Crystal & Symmetry & System & Theory & Remark & Result \\
\hline
gaseous InH2(hmds) & - & name: (bis(trimethylsilyl)amido)dihydridoindium & G0W0@ωB97X-D3(BJ)//ωB97X-D3(BJ) & not checked against measurements & binding energy of occupied level 14 (counted from the highest, with levels of like energy grouped) 22.3 eV; binding energy of occupied level 15 (counted from the highest, with levels of like energy grouped) 22.8 eV; binding energy of occupied level 16 (counted from the highest, with levels of like energy grouped) 23.8 eV; binding energy of occupied level 17 (counted from the highest, with levels of like energy grouped) 24.5 eV; binding energy of occupied level 18 (counted from the highest, with levels of like energy grouped) 25.1 eV \\
germanium (100) surface in the 2×1 reconstruction with one hydrogen atom at each end of every dimer & - & etch step (*Ge)2(*GeH)Ge(NH2) + H2O(g) → (*Ge)2Ge(NH2)(OH) + *GeH2 (H2O breaking the Ge-Ge dimer bond), supercell cross-section 1.28 nm² & transition-state theory on RPBE//r2SCAN+rVV10 & r2SCAN+rVV10 missed its lab check on barriers & log10 of the rate of crossing the barrier in s⁻¹ (from the gas at 1 Torr, per free site, 25 °C) -18.6; log10 of the rate of crossing the barrier in s⁻¹ (from the gas at 1 Torr, per free site, 250 °C) -9.4; log10 of the rate of crossing the barrier in s⁻¹ (from the gas at 1 Torr, per free site, 600 °C) -4.4 \\
BAs (boron arsenide) & F4̄3m & uniaxial tension along [100] superimposed on a constant hydrostatic tensile stress of 2 GPa, other stress components relaxed, stress and strain relative to the hydrostatic state & RPBE & not checked against measurements & ideal tensile strength (first peak of the true stress) 42.4 GPa; engineering tensile strain at the peak stress 30 % \\
Ta(110) (clean) & - & band of the bend of CH bonded to two C and Ru (mixed with the C-C stretch of CH bonded to two C and Ru; the 4th highest in wavenumber of 6 such; 2 modes per cell) at the reacting site after the step RuCp2 → Ru(C5H5)* + C5H5*, supercell cross-section 1.2 nm² & r2SCAN+rVV10 & such values missed their lab check in r2SCAN+rVV10; the product may have lower forms & harmonic wavenumber (intensity-weighted mean) 1020 cm-1; harmonic wavenumber with D in place of H 778 cm-1 \\